DFT results

r²SCAN+D3(BJ) run on Mg9In2Sn [P4/mmm], cadmium atom occupying a magnesium lattice site (site 1 of 4), 1/36 substitution finished: density of states within about 0.4 eV of the Fermi level = 0.372 states/eV per atom